DFT results

crystal & space group & case & functional & remark & result \\
\hline
orthorhombic Ba2Bi3 & Immm, #71 & r2SCAN structure, axes a < b < c & PBEsol + Boltzmann transport with a constant relaxation time & the same calculation in r2SCAN missed its lab check on Hall coefficients for a constant mean free path; without dispersion, so weakly bound layers or chains may lie too far apart; a component's sign depends on the scattering that is assumed; so anisotropic that a polycrystal's value can lie far from the mean & ordinary weak-field Hall coefficient at 295 K (negative if electron-like) (field along a) -0.717 ×10⁻¹⁰ m³/C; ordinary weak-field Hall coefficient at 295 K (negative if electron-like) (field along b) 13.8 ×10⁻¹⁰ m³/C; ordinary weak-field Hall coefficient at 295 K (negative if electron-like) (field along c) 5.25 ×10⁻¹⁰ m³/C; ordinary weak-field Hall coefficient at 295 K (negative if electron-like) (averaged over directions) 6.11 ×10⁻¹⁰ m³/C \\
isolated S⁰–Au⁰ atom pair & - & lowest electronic state found, spin-unrestricted & scalar-relativistic r2SCAN & - & expectation value of S² (1.3 Å apart) 0.76; expectation value of S² (1.4 Å apart) 0.76; expectation value of S² (1.5 Å apart) 0.76; expectation value of S² (1.6 Å apart) 0.76; expectation value of S² (1.8 Å apart) 0.76; expectation value of S² (2 Å apart) 0.76 \\
amorphous SiO2 with 2.1 OSiMe3 and 2.1 OH per nm² & - & surface Si atom (bonded to O and 2 C, and to F of the adsorbate; 1.3 Å below the adsorbate-free surface's top heavy atom) beside reacted MoF6 (split into CH3F5Mo (with CH3 from the slab, with no bond to the surface) and F (on Si)), coverage 0.69 per nm² & r2SCAN on r2SCAN+rVV10 geometries & one small patch, and a learned potential made the glass; the surface is metastable, as it has a lower form; other products may be lower & Bader charge of Si (ground state) 3.01 e; Bader charge of Si (with the core hole, counting its charge) 2.55 e \\
reaction Mo(CH3)F5* + H* → MoF5* + CH4* on the Mo(111) surface & - & - & rev-vdW-DF2 & a much lower path may exist; further bonds break past the saddle & Mo-C distance in the transition state (breaking bond) 2.24 Å; C-H distance in the transition state (forming bond) 1.66 Å; magnitude of the transition state's imaginary frequency (rigid slab) 363 cm-1; net Bader charge on the adsorbate in the transition state -1.99 e; zero-point correction to the forward barrier 0.05 eV \\
InGaZnO4 quenched into the amorphous state at 3 K ps⁻¹ & - & Ga atom (bonded to 4 O; to 5 O without the defect; 3.13 Å from the defect) at an O vacancy (charge +2; the missing O was bonded to 1 In, 1 Ga and 2 Zn; nearest metals Zn at 1.8 Å, Zn at 1.8 Å, Ga at 2.7 Å, In at 3.0 Å and Zn at 3.0 Å) & r2SCAN & not checked against measurements; a learned potential made the glass; includes a lasting rearrangement of the glass; without the cell's charged background, about 0.2 eV higher per unit of positive charge; with the core hole its sign may differ & initial-state Ga 1s binding-energy shift (relative to its element's mean in the defect-free film) 0.28 eV; initial-state Ga 1s binding-energy shift (relative to the same atom without the defect) 0.25 eV \\
Si(100)-(2×1) with two Cl atoms per dimer, one at each end & - & C atom (in C4H10Ga; bonded to 2 H, C and Ga; one of 2 alike) of reacted GaEt3 (split into C4H10ClGa (with Cl from the slab, with no bond to the surface) and C2H5 (on Si)), coverage 0.85 per nm² & r2SCAN+rVV10 & other products may be lower & bond length C-H 1.09 Å; bond length C-C 1.53 Å; bond length C-Ga 1.96 Å; height above the adsorbate-free surface's top heavy atom 2.7 Å \\
SiClN(CH3)2* → N(CH3)2* + SiCl* on Si-terminated C54-TiSi2(111) & - & - & harmonic transition-state theory on rev-vdW-DF2 & this method missed its lab check on barriers & log10 of the forward rate constant in s⁻¹ (200 °C) 6.9; log10 of the forward rate constant in s⁻¹ (300 °C) 7.9; log10 of the forward rate constant in s⁻¹ (400 °C) 8.6 \\
gas-phase oxidative addition RhCp + H2 → RhH2Cp & - & - & ωB97X-D3(BJ) & - & H-H distance (broken bond, in the product) 1.82 Å; H-H Mayer bond order (broken bond, in the product) 0.05; Rh-H distance (new bond in the product) 1.55 Å; Rh-H Mayer bond order (new bond in the product) 0.88; Hirshfeld charge on the Rh in the product 0.25 e \\
bare (0001)-oriented ruthenium surface & - & surface Ru atom (bonded to 9 Ru, and to N and Zr of the adsorbate; 0.2 Å above the adsorbate-free surface's top heavy atom) beside intact adsorbed Zr(NMe2)4, coverage 0.99 per nm² & RPBE ΔSCF on r2SCAN+rVV10 geometries & its lab check passed, but had no case like this & core-level Ru 3d5/2 binding energy (from the Fermi level, calibrated to one measured line) 279.78 eV; core-level Ru 3d5/2 binding-energy shift (relative to the substrate's own line) -0.22 eV \\
β-Si3N4(0001) slab terminated by 6.0 NH2 and 6.0 NH per square nanometer of surface & - & surface N atom (bonded to 3 Si; 2.9 Å below the surface's top heavy atom; one of 12 alike) & HSE06 ΔSCF on r2SCAN+rVV10 geometries & its lab check passed, but had no case like this & core-level N 1s binding energy (from the vacuum level, calibrated to one measured line) 400.66 eV \\
the gas-phase dissociation SnMe(OMe) → SnMe + OCH3 & - & - & ωB97M-V//ωB97X-D3(BJ) & not checked against measurements & bond dissociation energy at 0 K 3.31 eV \\
isolated slab with 6 metal-atom layers built from bulk ferroelectric Pca21 Hf0.5Zr0.5O2 in the (001) orientation & - & polar axis c, Hf and Zr in alternate planes, with 2 × (OH⁻ added on the positive face and H⁺ added on the negative face) per 26 Å² cell, faces named by its polarization as cut & HSE06 on r2SCAN+rVV10 geometries & not checked against measurements; the film left that phase as it relaxed, and what it became depends on the search; sensitive to the arrangement of H & vacuum level at the polarization's positive face minus that at its negative face 0.00 eV \\